Simulation summary

Crystal	System	Theory	Remark	Result
p(2×1)-O/Mo(110) (0.5 ML, threefold hollow)	surface Mo atom (bonded to O and 10 Mo, and to Cl of the adsorbate; 1.1 Å below the adsorbate-free surface's top heavy atom; one of 2 alike) beside reacted AlCl3 (split into AlCl2 (on O) and Cl (on Mo)), areal coverage of 0.89 per square nanometer	r²SCAN ΔSCF on r²SCAN+rVV10 geometries	its lab check passed, but had no case like this; other products may be lower	Fermi-referenced Mo 3d5/2 XPS binding energy calibrated to a single measured peak 228.12 eV; Mo 3d5/2 BE shift from the substrate signal 0.23 eV; initial-state contribution to the Mo 3d5/2 core-level shift relative to the substrate peak 0.38 eV; core-hole screening contribution to the Mo 3d5/2 BE shift relative to the substrate signal -0.15 eV
α-cristobalite SiO₂(101) surface with 4.9 single silanol groups per nm²	Mo atom (in Cl3H3MoN2; bonded to N and 3 Cl, and to O of the surface) of the adsorbed product of the step O-MoCl4* + N2H4 → O-MoCl3(NHNH2)* + HCl (earlier: MoCl5 binds at O-H and loses Cl as HCl), areal coverage of 0.61 per square nanometer	HSE06 ΔSCF on r²SCAN+rVV10 geometries	its lab check passed, but had no case like this; its calibration, in a metal, may not carry over; the product may have lower forms; about the mean of a spin-split line; functionals disagree widely; less sure for a transition metal in a compound	Mo 3d5/2 core-level binding energy (CLBE, from the surface's pre-adsorption vacuum level, aligned to one measured peak) 237.60 eV